DFT results

1. Na2MgGeO4 (space group Pmm2): r2SCAN0 computed band gap 2.88 eV
2. Au9Ag2CuIn3 (space group P3m1): PBE computed band gap 0.00 eV